Simulation summary

Compound	System	Functional	Remark	Activation barrier (from an intermediate) [eV]	Transition-state energy (relative to the separated reactants) [eV]	Reverse barrier (from an intermediate) [eV]
bare InAs(110)	etch step *InCl + HCl(g) → *InCl-Cl + H (on 1 As), where Cl is shared with In (HCl splitting its H-Cl bond; once the site has reacted with 1 HCl), 1.57 nm² cell	HSE06-D3(BJ)//r2SCAN+rVV10	not checked against measurements; a barrierless path may exist; the molecule first splits at other atoms	0.83	-0.31	0.60